{"formula": "NaSb₃O₉", "sg": "P6/mmm", "case": "+2% biaxial strain in the (0001) plane", "xc": "PBE", "volume [Å³/atom]": 15}
{"formula": "KLiTa₂O₆", "sg": "C2", "case": "+2% biaxial strain in the (010) plane, other dimensions held", "xc": "PBEsol", "remark": "doubtful", "hole mass (harmonic mean over directions) [m_e]": 1.711}
{"formula": "InBi", "sg": "Immm", "case": "-1% uniaxial strain along [100]", "xc": "PBEsol", "lattice constant a [Å]": 3.236, "lattice constant b [Å]": 5.743, "lattice constant c [Å]": 6.208, "density [g/cm³]": 9.321, "mean distance to the nearest neighbour [Å]": 3.104, "shortest distance from In to its first shell of neighbours [Å]": 3.104}
{"formula": "Co3HgC", "sg": "Pm-3m", "xc": "PBE", "lowest optical phonon at the zone centre (negative if imaginary) [cm⁻¹]": 120.7}
{"formula": "HfMo₂N₃", "sg": "C2/m", "xc": "r2SCAN", "remark": "doubtful: it includes the strain energy of another functional's geometry", "formation energy [eV/atom]": -0.8}
{"formula": "4H-SiC", "sg": "P6₃mc", "case": "started as P63mc (form 2)", "xc": "WC", "remark": "doubtful: it includes the strain energy of another functional's geometry", "energy relative to the R3m structure [meV/atom]": -0.23}
{"formula": "TiSiO₄", "sg": "Cmmm", "xc": "PBEsol", "remark": "without LO-TO splitting", "highest zone-center phonon [cm-1]": 849}
{"formula": "CuInSTe", "sg": "I2₁2₁2₁", "xc": "PBEsol", "volume [Å³/atom]": 25}
{"formula": "CdCl₂", "sg": "Pnnm", "xc": "PBEsol", "formation energy [eV/atom]": -1.1, "lab value": "CdCl2 (R-3m): formation enthalpy = -389 kJ/mol (298 K)"}
{"formula": "Ge2Sb2S5", "sg": "Cm", "xc": "PET-MAD-S 1.6 (machine-learned potential)", "volume [Å³/atom]": 25}
{"formula": "VSn₂S₆", "case": "two-dimensional structure", "xc": "PBEsol", "remark": "doubtful", "magnetic moment [μB/atom]": 0.1}
{"formula": "As2SeTe2", "sg": "R-3m", "xc": "HSE06", "calculated band gap [eV]": 0.5, "lab value": "As2SeTe2 (amorphous): optical gap = 0.89 eV (optical absorption edge)"}
{"formula": "wurtzite ZnSe", "xc": "Stillinger-Weber (force field)", "bulk modulus [GPa]": 63, "lab value": "ZnSe (F-43m): bulk modulus = 61.8 GPa"}
{"formula": "SrCa₂F₆", "sg": "P-3m1", "xc": "SevenNet-l3i5 (machine-learned potential)", "elastic constant C44 [GPa]": 40.07, "Poisson's ratio (Hill average)": 0.308, "longitudinal speed of sound in a polycrystal [km/s]": 5.878, "transverse speed of sound in a polycrystal [km/s]": 3.095, "elastic Debye temperature [K]": 418.8}
{"formula": "CoPtSi4", "sg": "R-3m", "case": "on the lattice of CoNiSi4", "xc": "PBEsol", "mean distance to the nearest neighbour [Å]": 2.240, "mean distance from the Pt site to its 8 nearest neighbours [Å]": 2.382}
{"formula": "Cr₁₁MnP₆", "sg": "Imm2", "xc": "PBE", "volume [Å³/atom]": 12}
{"formula": "Hg₂Zn₃S₄Se", "sg": "Imm2", "xc": "PBE", "hole mass (harmonic mean over directions) [m_e]": 0.161}
{"formula": "AuAl₂Bi₂", "sg": "C2/c", "xc": "PBE", "density of states within about 0.2 eV of the Fermi level [states/eV per atom]": 0.348}
{"formula": "ordered Si₁.₅Ge₁.₅N₄", "sg": "Pm", "case": "+0.75% biaxial strain in the (010) plane", "xc": "MACE-MPA-0+D3(BJ) (machine-learned potential)", "volume [Å³/atom]": 12}
{"formula": "Sb₂FeGaO₆", "sg": "R3", "case": "-4.5% biaxial strain in the (0001) plane", "xc": "PBE", "magnetic moment [μB/atom]": 0.5}
{"formula": "BiRuO₃", "sg": "R3c", "case": "-0.75% uniaxial strain along [0001]", "xc": "PBEsol", "density of states within about 0.2 eV of the Fermi level [states/eV per atom]": 0.675}
{"formula": "Sr₃FeIr₂O₉", "sg": "Cmcm", "xc": "PBE+U", "magnetic moment [μB/atom]": 0.0}
{"formula": "InGa₄AlAs₆", "sg": "P3m1", "xc": "GFN1-xTB (tight binding)", "bulk modulus [GPa]": 60}
{"formula": "AuCu", "sg": "Pm-3m", "xc": "EAM (force field)", "energy relative to the P-6m2 structure [meV/atom]": 24.09}